ordered Hf0.25Ti0.75S2 (R-3m, no. 166)
functional: DFT (PBEsol)
remark: doubtful: the cell and its end members may not have kept one structure
energy of mixing from TiS2 and HfS2 in the Fd-3m structure: 9.334 meV/atom